First-principles data

Calculations on the PbSe(111) (Fm3̄m)/Rb₂Se₃(110) (Cmc2₁) interface with r²SCAN+rVV10 with HSE06 band edges (remark: this method missed its lab check) yield an electron barrier from Rb₂Se₃ into PbSe of -0.61 eV.
Calculations on VFePt₃ [C2/c] with r²SCAN + spin-orbit coupling yield a magnetic anisotropy energy density of 4.21 MJ/m³, a magnetocrystalline energy of 0.94 meV per magnetic atom, a μ₀H_a of 28 T, a κ (magnetic hardness) of 6.03 and a theoretical limit of the magnetic energy product (BH)_max of 29 kJ/m³.